DFT results

Within r2SCAN meta-GGA, BePd2S3 in I-4m2 is found to have a V/N of 17.4 Å3/atom. PbYBiZrO6 in P4bm was studied in r²SCAN+rVV10, where its V/N equals 15.0 Å3/atom.